Crystal & System & Functional & Remark & Result \\
\hline
clean (100)-oriented TiN surface & full inhibitor layer of 1-hexene (bound by BuCHCH2 → C6H11* + ½ H2), 1.78 nm² periodic slab, molecular surface concentration 3.4 nm⁻² & RPBE//r²SCAN+rVV10 & r2SCAN+rVV10 missed its lab check on layers' densities and losses; its electronic state is in doubt; the full layer is unfavourable at 200 °C and 100 Pa; this layer may not form & mean ΔE$_{r}$ per molecule 1.09 eV \\
chlorinated monoclinic HfO2(-111), with 2.3 terminal Cl and 6.9 bridging Cl per nm² & reaction Mo(PhEt)2 → Mo(PhEt)* + PhEt (Mo(PhEt)2 = bis(ethylbenzene)molybdenum), 1.31 nm² cell, gas at 10 Pa & transition-state theory on HSE06-D3(BJ)//r²SCAN+rVV10 & not checked against measurements; includes the strain of a crowded layer & k$_{B}$ T² d ln k$_{des}$/dT for the gaseous product at 250 °C 0.66 eV; log10 k in s⁻¹ for the product desorption step at 250 °C 10.3 \\
clean ruthenium (0001) surface & reaction NiCp2 → C10H9Ni* + H* (by C-H scission; NiCp2 = bis(cyclopentadienyl)nickel) at a full inhibitor layer of aniline (bound by aniline → C6H6N* + ½ H2; 1.9 per nm²), less one molecule per cell,, 1.57 nm² of surface per supercell & optB88-vdW//r²SCAN+rVV10 & not checked against measurements; a higher saddle may lie on the way & E$_{TS}$ − E(separated reactants) -2.62 eV; activation energy E$_{a}$ referenced to the adsorbed state 0.34 eV; E$_{TS}$(inhibited) − E$_{TS}$(uninhibited), each at its best site 0.61 eV \\
clean tungsten (110) surface & reaction HfCl4 → HfCl3* + Cl* at a full inhibitor layer of phenylphosphonic acid (bound by PhPO3H2 → PC6H6O3* + ½ H2; 2.0 per nm²), 1.48 nm² surface unit cell, gas-phase pressure of 10 Pa & transition-state theory on r²SCAN+rVV10 & not checked against measurements; with estimated vibrations & log10 of the frequency factor for reaction of the adsorbed molecule in s⁻¹ at 250 °C 13.1; log10 of the rate constant from the adsorbed state in s⁻¹ at 250 °C 6.3 \\
amorphous SiO2 with 4.1 OH per nm² & reaction O-H* + HfCp(NMe2)3 → O-Hf(C5H5)(NMe2)2* + HNMe2 (HfCp(NMe2)3 = (cyclopentadienyl)tris(dimethylamido)hafnium) at a full inhibitor layer of (dimethylamino)dimethyl(octyl)silane (bound by SiMe2(nOct)(NMe2) + H* → SiC10H23* + C2H7N; 2.8 per nm²), less one molecule per cell,, 1.45 nm² cell & rev-vdW-DF2//r²SCAN+rVV10 & not checked against measurements; an unconfirmed saddle; one patch of a glass that a learned potential made; the reference layer relaxed to a lower form; the slab has a lower form & E$_{TS}$ − E(separated reactants) 0.38 eV; activation energy E$_{a}$ referenced to the adsorbed state 1.16 eV; E$_{TS}$(inhibited) − E$_{TS}$(uninhibited), each at its best site 1.84 eV \\
NH$_{2}$/OH/NH-terminated amorphous Si$_{2}$N$_{2}$O (1.7, 3.4 and 3.4 groups/nm², respectively) & reaction O-H* + MoCl5 → O-MoCl4* + HCl, 1.18 nm² surface unit cell, gas-phase pressure of 10 Pa & transition-state theory on r²SCAN+rVV10 & this method missed its lab check on sticking probabilities; includes a surface proton's move; its edge-sharing tetrahedra may be unusually reactive; one patch of a glass that a learned potential made; the products lie above the transition state; the saddle may be that of another motion; the slab has a lower form & log10 of net reaction events per site per second at 150 °C, disregarding competing reactions 0.6; log10 of net reaction events per site per second at 250 °C, disregarding competing reactions 3.1; log10 of net reaction events per site per second at 350 °C, disregarding competing reactions 4.0; log10 of net reaction events per site per second at 450 °C, disregarding competing reactions 4.1 \\
bare Cu(111) & reaction Hf(NMe2)4 → Hf(NMe2)3* + NMe2* (Hf(NMe2)4 = tetrakis(dimethylamido)hafnium) at a full inhibitor layer of butyltrihydroxysilane (bound by Si(nBu)(OH)3 → SiC4H11O3* + ½ H2; 5.4 per nm²), less one molecule per cell,, 1.48 nm² cell & optB88-vdW//r²SCAN+rVV10 & not checked against measurements; a surface atom is drawn up, over an unknown barrier; from a constrained structure, not a true saddle; the inhibitors move aside, over an unknown barrier; the reference layer relaxed to a lower form & E$_{TS}$ − E(separated reactants) 2.81 eV; activation energy E$_{a}$ referenced to the adsorbed state 3.62 eV \\
amorphous InGaZnO$_{4}$ with 6.9×10¹⁴ OH/cm² & bis(ethylbenzene)molybdenum adsorbed, 1.16 nm² of surface per supercell & HSE06-D3(BJ)//r²SCAN+rVV10 & not checked against measurements; an electron probably moves on adsorption; one patch of a glass that a learned potential made; the slab has a lower form & molecular adsorption energy (negative if bound) -1.40 eV \\
disordered RuO$_{2}$/Ru(0001) with 3.8 OH nm⁻², a stand-in for ruthenium's native oxide & H2O adsorbed on a full inhibitor layer of butanethiol (bound by BuSH + OH* → C4H9S* + H2O; 3.8 per nm²), 1.57 nm² of surface per supercell & optB88-vdW//r²SCAN+rVV10 & r2SCAN+rVV10 missed its lab check on layers' densities and losses; its electronic state is in doubt; one patch of a glass that a learned potential made & molecular adsorption energy (negative if bound) -0.77 eV \\
bare Mo(110) & reaction Mo(CO)6 → Mo(CO)5* + CO* at a full inhibitor layer of butyltrihydroxysilane (bound by Si(nBu)(OH)3 → SiC4H11O3* + ½ H2; 5.2 per nm²), 1.54 nm² cell, gas at 10 Pa & transition-state theory on rev-vdW-DF2//r²SCAN+rVV10 & not checked against measurements; an inhibitor lifts off the surface, over an unknown barrier; from a constrained structure, not a true saddle; includes a rearrangement of the surface; other bonds change too; the inhibitors move aside, over an unknown barrier; the reference layer relaxed to a lower form; with estimated vibrations & log10 of the rate constant from the adsorbed state in s⁻¹ at 250 °C -55.6 \\
amorphous Si$_{3}$N$_{4}$ film surface with NH$_{2}$ and NH site densities of 4.3 and 4.3 nm⁻², respectively & H2O adsorbed on a full inhibitor layer of octylphosphonic acid (bound by OctPO3H2 + NH2* → PC8H18O3* + NH3; 4.3 per nm²), 1.16 nm² surface unit cell, gas-phase pressure of 10 Pa & transition-state theory on HSE06-D3(BJ)//r²SCAN+rVV10 & r2SCAN+rVV10 missed its lab check on layers' densities and losses; one patch of a glass that a learned potential made; the slab has a lower form & log₁₀ of the equilibrium fractional surface coverage of the undissociated molecule at 250 °C, reactions excluded -11.6 \\